Compound  System  Theory  Remark  ¹⁷O quadrupole coupling constant (C_Q) [MHz]
InGaZnO₄ in a low-density amorphous state at 5.24 g/cm³  O atom (bonded to 1 In, 1 Ga and 1 Zn; 3.79 Å from the defect) at an O vacancy holding one H (charge -1; as H on metal; the missing O was bonded to 2 In and 2 Zn; nearest metals Zn at 2.1 Å, In at 2.2 Å, In at 2.3 Å, Zn at 2.3 Å and Ga at 3.4 Å)  LAK on r²SCAN geometries  such values missed their lab check; a learned potential made the glass; it may ionize in a larger cell; metals trap two of the electrons, and in HSE06 such forms are almost never as stable as charge +1  4.42